Computed values

We ran HSE06+rVV10 on r2SCAN+rVV10 geometries on one Pd adatom on free-standing monolayer 1H-MoS$_{2}$ with two S vacancies, one per face at the closest possible separation, under 2% biaxial tensile strain (remark: not checked against measurements) and found that its activation energy for penetration of the sheet from the site where it lands is 2.38 eV.
When the reaction O-H* + Mo(NtBu)2(NMe2)2 → O-Mo(NtBu)(NHtBu)(NMe2)2* (Mo(NtBu)2(NMe2)2 = bis(tert-butylimido)bis(dimethylamido)molybdenum) on methylated amorphous SiO$_{2}$ with 2.8 Si-CH$_{3}$/nm² and 1.4 OH/nm² (model of SiOCH) (A = 1.45 nm², P = 10 Pa) is calculated with transition-state theory on HSE06-D3(BJ)//r2SCAN+rVV10 (remark: r2SCAN+rVV10 missed its lab check on sticking probabilities; one patch of a glass that a learned potential made; the slab may have a lower form; with estimated vibrations), the log10 k$_{fwd}$ (k$_{fwd}$ in s⁻¹, adsorbed reactant) at 250 °C is 8.1.
When tetragonal Pd$_{5}$InSe (No. 123) (after r2SCAN structural relaxation) is calculated with DFT (PBEsol), the ⟨v$_{F}$⟩ is 4.57 ×10⁵ m/s.
We ran transition-state theory on rev-vdW-DF2//r2SCAN+rVV10 on MoO2Cl2 adsorbed on a full inhibitor layer of (dimethylamino)trimethylsilane (bound by SiMe3(NMe2) + H* → SiC3H9* + C2H7N; 2.7 per nm²), less one molecule per cell, on Mo native oxide, modeled as a-MoO$_{3}$ with 4.1 OH/nm² (1.46 nm² supercell) (remark: not checked against measurements; one patch of a glass that a learned potential made; with estimated vibrations) and found that its Arrhenius E$_{des}$ for intact molecular desorption at 400 °C is 0.72 eV, its 250 °C rate constant for desorption as the intact molecule, as log10(k/s⁻¹) is 11.2 and its 400 °C rate constant for desorption as the intact molecule, as log10(k/s⁻¹) is 12.8.